First-principles data

Compound  Space group  Method  E_mix (ref. BN and BAs, both F-43m) [meV/atom]
B4As3N  P-43m  GFN1-xTB (tight binding)  403.0